trigonal Mn₂Sc₃In₂Ti₄N₈ (space group P3̄m1), neutral manganese-site vacancy, Mn-rich by r²SCAN -> formation energy 0.77 eV
monoclinic ScGeTe₃ (space group P2₁/m), neutral germanium-site vacancy, Ge-rich by r2SCAN+rVV10 -> formation energy 1.58 eV
2H-MoTe2 (space group P63/mmc), neutral Te vacancy, Te-rich by r²SCAN -> formation energy 2.70 eV
Hf2O(AsO4)2 (space group Cmce), neutral O vacancy, O-rich by r²SCAN -> formation energy 2.32 eV